Q: What does HSE06-D3(BJ)//r2SCAN+rVV10 give for the reaction O-[C5H15N2Si]* + MoCl5 → O-MoCl4* + [C5H15N2Si]Cl at a full inhibitor layer of tris(dimethylamino)(methyl)silane (bound by SiMe(NMe2)3 + H* → SiC5H15N2* + C2H7N; 1.4 per nm²) on OH-terminated amorphous SiO2 (4.1 OH nm⁻²) (lateral cell area: 1.45 nm²) (remark: not checked against measurements; its electronic state is in doubt; one patch of a glass that a learned potential made; the adsorbed precursor is ionized, so this holds only at about one per cell; the slab has a lower form)?
A: The activation barrier from the adsorbed state is 1.95 eV.

Task: estimate the rev-vdW-DF2//r2SCAN+rVV10 result for the etch step (*Ge)2(*GeH)GeH + H2O(g) + H2O(g) → (*Ge)2(*GeH)Ge(OH) + H2(g) + H2O(g) (H2O replacing H, with a second H2O as the proton's relay) on Ge(100)(2×1) with two H atoms per dimer (one on each Ge) (periodic slab with a lateral area of 1.28 nm²) (remark: r2SCAN+rVV10 missed its lab check on barriers).
Answer: activation energy from the adsorbed state 1.51 eV, transition state energy E_TS referenced to the free reactants 0.92 eV, activation energy of the reverse reaction starting from the adsorbed products 1.50 eV and overall activation energy (maximum energy rise from any state to any later state, desorption included) 1.51 eV

Q: What does RPBE//r2SCAN+rVV10 give for the reaction H* + H* → H2(g) (recombinative desorption) with one atom from each of two neighbouring top atoms that aren't dimerised (SiH-H and SiH-H) on H-covered Ge(001)-2×1, with its top layer of Si (2.56 nm² slab cell) (remark: r2SCAN+rVV10 missed its lab check on barriers; a lower path may exist)?
A: The reaction barrier is 2.55 eV and the reverse reaction barrier relative to the adsorbed product state is 2.59 eV.

Task: estimate the rev-vdW-DF2//r2SCAN+rVV10 result for the etch step (*Si)(*SiH)2SiH + H2O(g) → (*Si)(*SiH)SiH(OH) + *SiH2 (H2O breaking the Si-Si chain bond) on H-terminated Si(110) (one H per surface Si atom) (periodic slab with a lateral area of 1.25 nm²) (remark: r2SCAN+rVV10 missed its lab check on barriers).
Answer: activation energy from the adsorbed state 1.76 eV, transition state energy E_TS referenced to the free reactants 1.63 eV, reverse activation energy 1.37 eV and largest energy rise from any state to a later one on the reaction profile (overall barrier) 1.76 eV

Q: What does ωB97M-V//r2SCAN+rVV10 give for the reaction pyrrole → NC4H4* + H* (by N-H scission) on OH-terminated amorphous HfO2 (6.7 OH nm⁻²) (lateral cell area: 1.19 nm²) (remark: r2SCAN+rVV10 missed its lab check on barriers; a higher saddle may lie on the way; an approximate top, which may be no true saddle; one patch of a glass that a learned potential made)?
A: The activation barrier from the adsorbed state is 0.66 eV and the ΔE_TS (vs. separated reactants) is -0.30 eV.

Task: estimate the r2SCAN+rVV10 result for the reaction N-H* + Ir(acac)3 → N-Ir(acac)2* + Hacac (first ligand exchange) on β-Si3N4(0001) with 6.0 NH2 and 6.0 NH per nm² (1.50 nm² cell) (remark: this method missed its lab check on barriers).
Answer: activation energy from the adsorbed state 1.84 eV, barrier for the back reaction out of an intermediate 1.46 eV and overall activation energy, largest rise from any state to a later one, with desorption included 1.96 eV

Task: estimate the r2SCAN+rVV10 result for the reaction Si-H* + HfCl4 → Si-HfCl3* + HCl on 4H-SiC(0001):H (one Si–H bond per topmost Si) (lateral cell area: 0.98 nm²) (remark: this method missed its lab check on barriers; on the hexagonally stacked one of this polytype's two terraces).
Answer: activation barrier from the adsorbed state 2.82 eV and ΔE_TS (vs. separated reactants) 2.51 eV

Q: What does optB88-vdW//r2SCAN+rVV10 give for the reaction SiMe(NMe2)3 → SiMe(NMe2)2* + NMe2* (SiMe(NMe2)3 = tris(dimethylamino)(methyl)silane) on OH-terminated amorphous Al2O3 (7.2 OH nm⁻²) (lateral cell area: 1.11 nm²) (remark: r2SCAN+rVV10 missed its lab check on barriers; a lower path may exist; one patch of a glass that a learned potential made; the slab has a lower form)?
A: The activation barrier from the adsorbed state is 1.77 eV and the ΔE_TS (vs. separated reactants) is 0.48 eV.